Simulation summary

When the band of the umbrella of CH3 bonded to Si (3 modes per cell) at the reacting site after the step O-H* + SiMe3(NMe2) → O-SiMe3* + HNMe2 on α-quartz SiO2(10-10) covered with vicinal silanols at a density of 7.6 nm⁻² (1.3 nm² cell) is calculated with DFT (PBEsol) (remark: not checked against measurements; the product may have lower forms; rough, from few k-points), the sum of the two in-plane components of the infrared intensity per cell is 100 km/mol. When Ba on Hf's site next to Ta on Hf's site in monoclinic HfO2 (P21/c) (charge -2, spin 1/2, about C1 symmetry, nucleus: Hf with 7 O at 2.04 to 2.23 Å, 3.38 Å from the atom with the most spin) is calculated with PBEsol on HSE06 geometries (remark: hardly checked against measurements for such a metal; the isotropic part lacks core polarization), the isotropic hyperfine coupling constant of ¹⁷⁷Hf is 24.1 MHz and the axial part (A∥ − A_iso)/2 of the ¹⁷⁷Hf hyperfine tensor is -0.43 MHz.